Task: estimate the r²SCAN+rVV10 result for a (010)-oriented surface of monoclinic K₂HgCdF₆ (P2₁/c).
Answer: surface energy 0.53 J/m2

Q: What does r²SCAN give for a (1̄11)-oriented surface of triclinic Ti₄SnO₁₀ (P1̄)?
A: The surface energy is 0.72 J/m2.

Task: estimate the PBEsol result for a (112)-oriented surface of tetragonal ZrSb₂ (I4/mcm).
Answer: surface energy 1.10 J/m2

Q: What does r²SCAN give for the (101) surface of Hf9Ta7N24 (C2)?
A: The surface energy is 1.75 J/m2.

Task: estimate the r²SCAN result for a (010)-oriented surface of orthorhombic ErCo₃Si₂ (Imma) (spin-unpolarized).
Answer: surface energy 2.50 J/m2

Q: What does r²SCAN give for a (111)-oriented surface of cubic FeCo (Fd3̄m)?
A: The surface energy is 2.65 J/m2.

Task: estimate the r²SCAN result for the (001) surface of RhCuAs (Pnma).
Answer: surface energy 0.97 J/m2

Q: What does r²SCAN give for a (111)-oriented surface of cubic Ta₄Co₂N (Fd3̄m)?
A: The surface energy is 2.82 J/m2.

Q: What does r²SCAN give for a (0001)-oriented surface of beta-TeO₃ (remark: may be polar)?
A: The surface energy is 2.98 J/m2.

Q: What does r²SCAN give for a (101)-oriented surface of orthorhombic Ag₂SeO₄ (Fddd)?
A: The surface energy is 0.32 J/m2.

Task: estimate the r²SCAN+rVV10 result for a (310)-oriented surface of orthorhombic Mg₃Te₂Se (Cmc2₁).
Answer: surface energy 0.48 J/m2

Task: estimate the r²SCAN result for a (112)-oriented surface of tetragonal La₄Ru (I4₁/amd).
Answer: surface energy 0.73 J/m2

Q: What does r²SCAN+rVV10 give for the (10-11) surface of Ca7Mg2Sb2Te6 (P-3m1)?
A: The surface energy is 0.64 J/m2.

Task: estimate the LDA result for the (110) surface of La7Nb (Fm-3m).
Answer: surface energy 0.74 J/m2

Q: What does r²SCAN give for a (010)-oriented surface of orthorhombic W₂Mn₂SiB₄ (Immm)?
A: The surface energy is 1.04 J/m2.

Q: What does r²SCAN+rVV10 give for a (100)-oriented surface of monoclinic BiInS (C2/m)?
A: The surface energy is 0.18 J/m2.

Task: estimate the r²SCAN result for a (201)-oriented surface of tetragonal Ti₅Si₄ (P4₁2₁2).
Answer: surface energy 2.16 J/m2

Task: estimate the r²SCAN result for a (21̄1)-oriented surface of triclinic LiScHf₄Zr₁₅O₃₉ (P1) (remark: may be polar).
Answer: surface energy 1.49 J/m2

Task: estimate the r²SCAN result for a (111)-oriented surface of cubic MgNi₂Ga (Fm3̄m) (spin-unpolarized).
Answer: surface energy 1.60 J/m2

Task: estimate the r²SCAN result for the (10-12) surface of Zr5Al3C (P63/mcm).
Answer: surface energy 1.89 J/m2

Q: What does r²SCAN give for a (001)-oriented surface of stannite-type Cu₂HgSnSe₄?
A: The surface energy is 0.28 J/m2.

Q: What does r²SCAN+rVV10 give for a (310)-oriented surface of orthorhombic Al₃SbP₂ (Cmc2₁)?
A: The surface energy is 0.89 J/m2.

Task: estimate the r²SCAN result for a (210)-oriented surface of cubic Ba₂GaTaO₆ (Fm3̄m).
Answer: surface energy 1.22 J/m2

Task: estimate the r²SCAN+rVV10 result for the (0001) surface of Ni2SnI6 (R3m).
Answer: surface energy 0.12 J/m2

Q: What does r²SCAN give for a (301)-oriented surface of orthorhombic LaNi₂As₂ (Imm2) (spin-unpolarized)?
A: The surface energy is 1.03 J/m2.

Q: What does r²SCAN give for a (100)-oriented surface of monoclinic Rb₈AuMo₈Sb₇O₄₈ (C2)?
A: The surface energy is 1.00 J/m2.

Task: estimate the r²SCAN result for a (011̄2)-oriented surface of rhombohedral AgPaO₃ (R3̄c).
Answer: surface energy 1.02 J/m2

Task: estimate the r²SCAN result for a (111)-oriented surface of cubic ZrNi₄Cd (F4̄3m) (spin-unpolarized).
Answer: surface energy 2.03 J/m2

Q: What does r²SCAN give for a (031)-oriented surface of monoclinic CdSc₄Hf(AsO₄)₆ (C2)?
A: The surface energy is 1.15 J/m2.

Q: What does r²SCAN+rVV10 give for a (101)-oriented surface of triclinic Au₂SiS₃ (P1̄)?
A: The surface energy is 0.25 J/m2.

Task: estimate the r²SCAN+rVV10 result for a (001)-oriented surface of monoclinic Pb₂Te₃ (C2/c).
Answer: surface energy 0.36 J/m2

Q: What does r²SCAN+U+rVV10 give for the (111) surface of YCu2O4 (C2/c)?
A: The surface energy is 1.55 J/m2.